rhombohedral CuCoS2 (space group R-3m) | MACE-MPA-0 (machine-learned potential) | elastic modulus C44: 22.50 GPa | highest zone-center phonon frequency of the computed cell: 379.0 cm^-1 | polycrystalline Poisson's ratio ν (Hill average): 0.316 | speed of sound (longitudinal, polycrystalline): 5.110 km s⁻¹ | transverse wave speed cT in a polycrystalline solid: 2.652 km s⁻¹ | Debye temperature ΘD from the average sound velocity: 350.6 K
Mg5Zn3Se8 (space group R3m) | MACE-MPA-0+D3(BJ) (machine-learned potential) | elastic modulus C44: 44.44 GPa